Calculated properties

Cr2SbBr2I [Pmm2, No. 25], sheet, 1 monolayer
functional: DFT-LDA
net magnetization: 1.11 μB/atom

GaAlSb2 [P-4m2, No. 115]
functional: PBE0
calculated maximum bandgap in the neighbourhood of the Fermi energy: 2.065 eV
calculated energy gap between occupied and unoccupied states: 2.065 eV

ZrSnS2Se2, sheet
functional: DFT (PBE)
a: 3.730 Å
cell parameter along the b axis: 6.581 Å
thickness d from the bottommost to the topmost atom: 3.294 Å

TiSi2O6 [C222], neutral Si vacancy, 36-atom cell, from the pure elements
functional: SevenNet-l3i5+D3(BJ) (machine-learned potential)
formation energy E_f: 13.12 eV

InGaSSe, substitutional As on the S site (As_S) in a sheet, sublattice concentration 1/9
functional: HSE06@PBE
remark: doubtful
ionization potential (IP): 6.18 eV

CoNiF4 [Cmmm, No. 65], (010) slab, 10.0 Å thin film
functional: DFT (PBE)
avg. NN distance r_NN: 2.010 Å
separation of the film's two opposite outermost atomic planes: 9.233 Å
minimum atomic pair distance r_min: 1.975 Å

hafnium zirconate [P21/m, No. 11], (010) slab, 5.4 Å thin film
functional: HSE06@PBE
calculated band-gap energy: 4.93 eV

BiSbTe3 [C2/m, No. 12]
functional: PBE+D3(BJ)
cell volume per atom: 32.4 Å3/atom

FeCoNi [I4mm], (100) surface, 3.7 Å film
functional: DFT-LDA
DOS within ~0.2 eV of E_F: 1.361 states/eV per atom
spin polarisation near the Fermi level: -76.22 %
largest on-site spin moment: 2.947 Bohr magnetons

SnGeSiN4 [Pm, No. 6], substitutional Al on the Ge site (Al_Ge) (site 1 of 2), sublattice concentration 1/4
functional: DFT (PBE)
remark: doubtful: the moment doesn't fit the electron count, so bands are partly filled on this k-mesh
net μ_spin per cell: 0.672 Bohr magnetons
largest on-site spin moment: 0.204 Bohr magnetons

Sb4P3I3, sheet
functional: HSE06@PBE
remark: doubtful
EA: 4.48 eV

Al4PAs2Sb [P-42m, No. 111], substitutional Te on the P site (Te_P), sublattice concentration 1/4
functional: DFT (r2SCAN)
energy of substitution: 1.25 eV

hcp titanium
functional: DFT (PBE)
a: 2.937 Å
lattice parameter c: 4.656 Å
experiment: a = 2.95, c = 4.68 Å (hcp, 298 K)

BaIn4 [I4/mmm, No. 139], neutral interstitial In (In_i), 25-atom simulation cell, Ba-rich chemical potentials
functional: PBE+D3
remark: doubtful: it includes the strain energy of another functional's geometry
formation energy E_f: 3.18 eV

manganese gallium sulfide, substitutional Cu on the Mn site (Cu_Mn) in a sheet, sublattice concentration 1/4
functional: DFT (PBE)
remark: doubtful
E_vac − E_F: 5.79 eV

4H-cadmium diiodide, sheet, layer count 2
functional: DFT-LDA
cleavage energy: 0.13 J/m²